Computed values

formula & system & theory & remark & isotropic component of the ¹⁷O hyperfine tensor [MHz] & smallest-magnitude principal value of the ¹⁷O hyperfine tensor [MHz] & intermediate-magnitude ¹⁷O A-tensor principal component [MHz] & ¹⁷O HFC tensor principal value of greatest magnitude [MHz] \\
\hline
amorphous In-Zn-O with In:Zn = 1:5 & O atom (neighbours Zn at 1.93 Å (which has 4 O), Zn at 2.01 Å (4 O), Zn at 2.10 Å (4 O), In at 2.19 Å (4 O); 3.07 Å from the defect) at an O vacancy (charge +1; the missing O was bonded to 3 In; nearest metals In at 1.9 Å, In at 2.2 Å, In at 2.9 Å, Zn at 3.1 Å and Zn at 3.2 Å) & LAK on r2SCAN geometries & not checked against measurements; a learned potential made the glass; it may ionize in a larger cell; this form is never the stable one in HSE06 & -91.0 & -75.0 & -75.0 & -121 \\
amorphous In-Ga-Zn oxide (In:Ga:Zn = 2:1:3) & O atom (neighbours Ga at 1.97 Å (which has 4 O), Zn at 1.98 Å (3 O), Zn at 1.98 Å (4 O), Zn at 2.06 Å (4 O); 2.48 Å from the defect) at an O vacancy (charge +1; the missing O was bonded to 2 In, 1 Ga and 1 Zn; nearest metals In at 1.9 Å, Zn at 2.2 Å, Ga at 2.3 Å, In at 2.8 Å and Zn at 3.7 Å) & r2SCAN & not checked against measurements; a learned potential made the glass; this form is never the stable one in HSE06 & -40.5 & -31.7 & -32.1 & -57.7 \\
amorphous In-Zn-O with In:Zn = 1:3 & O atom (neighbours Zn at 1.91 Å (which has 4 O), Zn at 1.98 Å (4 O), Zn at 1.99 Å (5 O), Zn at 2.05 Å (5 O); 3.42 Å from the defect) at an O vacancy (charge +1; the missing O was bonded to 1 In and 3 Zn; nearest metals Zn at 1.9 Å, Zn at 1.9 Å, Zn at 2.5 Å, In at 2.6 Å and In at 3.3 Å) & HSE06 on r2SCAN geometries & not checked against measurements; a learned potential made the glass; it may ionize in a larger cell; this form is never the stable one in HSE06 & -35.1 & -29.1 & -29.4 & -46.8 \\
a-In–Ga–Zn–O with cation ratio In:Ga:Zn = 5:1:3 & O atom (neighbours Zn at 2.03 Å (which has 4 O), Zn at 2.06 Å (4 O), In at 2.24 Å (5 O), In at 2.26 Å (5 O); 2.94 Å from the defect) at an O vacancy (charge +1; the missing O was bonded to 4 In; nearest metals In at 2.0 Å, In at 2.0 Å, In at 2.3 Å, In at 3.6 Å and In at 3.7 Å) & r2SCAN & not checked against measurements; a learned potential made the glass; it may ionize in a larger cell; this form is never the stable one in HSE06 & -32.9 & -26.1 & -26.2 & -46.3 \\